Ag_Ti in a-Ti42Si8N50, site-averaged by PBEsol on r²SCAN geometries (remark: not checked against measurements; a learned potential made the glass) -> substitutional formation energy referenced to bulk Ag and bulk Ti 3.79 eV